{"formula": "low-density a-InGaZnO4 model with ρ = 4.75 g·cm⁻³", "case": "In atom (neighbours O at 2.09, 2.09, 2.10 and 2.24 Å; nearest metal Ga at 3.09 Å; 1.73 Å from the defect) at an O vacancy (charge +1; the missing O was bonded to 1 In and 2 Ga; nearest metals In at 1.7 Å, Ga at 1.8 Å, Ga at 2.3 Å, Ga at 3.2 Å and Ga at 3.6 Å)", "xc": "LAK on r²SCAN geometries", "remark": "not checked against measurements; a learned potential made the glass; the isotropic part lacks core polarization; this form is never the stable one in HSE06", "isotropic ¹¹⁵In hyperfine coupling [MHz]": 1557, "principal ¹¹⁵In hyperfine value (smallest in size) [MHz]": 1505, "principal ¹¹⁵In hyperfine value (middle in size) [MHz]": 1508, "principal ¹¹⁵In hyperfine value (largest in size) [MHz]": 1659}